First-principles data

## HfSSe (P-3m1), under 2 GPa pressure
DFT-LDA results
lowest optical phonon frequency at Γ (imaginary shown as negative): 32.20 cm⁻¹

## CsCl-type CoFe
DFT (PBEsol) results
net magnetic moment μ: 2.2 Bohr magnetons per atom
experiment: saturation moment per atom = 2.4 μB (nearly complete atomic order)

## Na2MgMn3O8 (R-3m)
DFT (PBE) results
highest spin moment of any atom: 2.525 Bohr magnetons

## Mo2RuN3 (P-6m2)
DFT (PBEsol) results
ΔHf: -0.2 eV per atom

## Nb4Co7Cu (P2/m), +0.5% uniaxial strain along [001]
RPBE results
DOS near EF (about ±0.4 eV): 1.515 states/eV per atom

## ZrSiSe4 (P-4m2), under 4 GPa pressure
DFT (PBEsol) results
a-axis length: 4.356 Å
length of lattice vector c: 6.692 Å
D_calc: 5.691 g cm⁻³
average distance from each atom to its closest neighbor: 2.514 Å
min. Se–1NN distance: 2.483 Å
longest Se bond length in the first coordination shell: 2.545 Å

## Sn5SSe4 (R-3m), +0.5% isotropic strain within the (0001) plane
PET-OMAD-S (machine-learned potential) results
total energy per atom referenced to zero strain: 0.209 meV/atom
mean in-plane normal stress in the tension-positive convention: 0.263 GPa

## Ga5Sb4As (R3m)
DFT (PBEsol) results
average volume per atom: 27 Å3/atom

## Zn2MnSi (Fm-3m), under 12 GPa pressure
DFT (PBEsol) results
spin polarization P close to the Fermi level: -40.73 %
highest spin moment of any atom: 3.084 Bohr magnetons

## CeOSe (F-43m)
r2SCAN+D3(BJ) results
ΔHf: -2.1 eV per atom

## AlBNP (P3m1)
DFT (PBE) results
c33: 380.4 GPa
c44: 80.40 GPa
Poisson's ratio from the Hill-averaged bulk and shear moduli: 0.215
longitudinal sound velocity vl (polycrystalline): 10.37 km s⁻¹
isotropic aggregate VS: 6.247 km s⁻¹
Debye temperature ΘD from the average sound velocity: 907.6 K

## SiSeH2 (P4/mmm)
DFT (PBEsol) results
ΔHf: 0.2 eV per atom

## Ti2Nb2CN3 (Pmmm), +0.5% axial strain in the [010] direction
optB88-vdW results
theoretical band gap: 0.0 eV

## Ba3O2Se (P-3m1)
SevenNet-0 (machine-learned potential) results
average volume per atom: 26 Å3/atom

## InAl3O6 (R-3)
DFT (PBE) results
remark: without LO-TO splitting
highest-frequency Γ mode without LO–TO splitting: 744 cm⁻¹

## Ag2Cu2Al (Immm), +2.4% isotropic strain within the (100) plane
DFT (r2SCAN) results
average volume per atom: 15 Å3/atom